Simulation summary

At the HSE06 level, BiCHf2 [#194] shows a density of states within about 0.2 eV of the Fermi level of 0.373 states/eV per atom.
At the PBEsol level, C4Hf5P [#71] shows a density of states within about 0.2 eV of the Fermi level of 0.165 states/eV per atom, a shear modulus (Hill average) of 165.7 GPa, a Young's modulus (Hill average) of 397.1 GPa, a Poisson's ratio (Hill average) of 0.198, a longitudinal speed of sound in a polycrystal of 6.019 km/s and a transverse speed of sound in a polycrystal of 3.692 km/s.